vdW-DF3-opt1 gives CaAlF6 [#225] (uniaxially strained by -0.75% along [111]) a calculated band-gap energy of 0.0 eV.

GGA-PBEsol predicts that AlO (aluminium(II) oxide) [#139] has an average volume per atom of 13 Å^3/atom.

BEEF-vdW predicts that AlSn3Cu2 [Fmm2] has an average volume per atom of 20 Å^3/atom.

GGA-PBEsol predicts that half-Heusler ZrCoBi (uniaxially strained by +1% along [110]) has an average volume per atom of 19 Å^3/atom.

GGA-PBEsol predicts that Y2Co2Cu [#71] has an incompressibility of 106 GPa.

r2SCAN meta-GGA gives Ti3Co [#71] (+3% shear deformation between [100] and [001]) a mean density of states in a window of roughly ±0.2 eV centred on EF of 1.089 states/eV per atom, an average Fermi velocity of 2.551 10⁵ m/s, an E_strained − E_unstrained of 2.802 meV/atom and a shear stress τ of 2.019 GPa.

r2SCAN meta-GGA predicts that K3Sc3SeS2Te3 [Cm] has a directionally averaged hole effective mass (harmonic mean) of 0.372 mₑ, a maximum zone-centre phonon frequency ω_max of the modelled cell of 282.6 cm^-1 and an energy relative to the composition-weighted average of KScSeTe and KScSTe in their R3m forms of 0.823 meV/atom.

mBEEF predicts that Zr2InN [#160] has a formation energy from the elements of -1.2 eV per atom.